| formula | case | method | remark | result |
|---|---|---|---|---|
| reaction Ta(N(CH3)2)5(NH2)* + H* → Ta(N(CH3)2)4(NH2)* + HN(CH3)2* on N-terminated ε-TaN(10-11) | - | harmonic transition-state theory on rev-vdW-DF2 | this method missed its lab check on barriers; only an estimate, as no saddle converged | 200 °C forward rate constant per site at unit coverages, log10(k/s⁻¹) 9.3; 300 °C forward rate constant per site at unit coverages, log10(k/s⁻¹) 10.2; 400 °C forward rate constant per site at unit coverages, log10(k/s⁻¹) 10.9; lg(k$_{rev}$/s⁻¹) at 300 °C, site-normalised, unit coverages -5.6 |
| gaseous Zr(SH)4 | name: tetrakis(sulfanyl)zirconium | binary-encounter-Bethe (BEB) theory on G0W0 levels//ωB97X-D3(BJ) | not checked against measurements | total ionization cross section at an incident electron energy of 100 eV 20.2 Å²; total ionization cross section at an incident electron energy of 200 eV 15.1 Å²; total ionization cross section at an incident electron energy of 500 eV 8.45 Å²; total ionization cross section at an incident electron energy of 1000 eV 5.02 Å² |
| NH$_{2}$/NH-terminated β-Si$_{3}$N$_{4}$(10$\bar{1}$0) with 4.5 NH$_{2}$ nm⁻² and 4.5 NH nm⁻² | Al atom (bonded to 3 C, and to N of the surface) of intact adsorbed AlMe3, adsorption density 0.76 nm⁻² | r2SCAN on r2SCAN+rVV10 geometries | - | Al Bader charge (ground state) 2.31 e; q$_{Bader}$(Al) with the core hole (hole charge included) 2.38 e; Bader electron gain ΔN of the adsorbate in response to core ionization (overestimates the transferred charge) 0.19 |
| magnesium cluster containing 4 atoms, supported on platinum(111) | before reaction with the surface | RPBE | the same calculation in r2SCAN+rVV10 missed its lab check | energy of the non-flat (heaped or upright) geometry referenced to the flat-lying geometry 1.87 eV |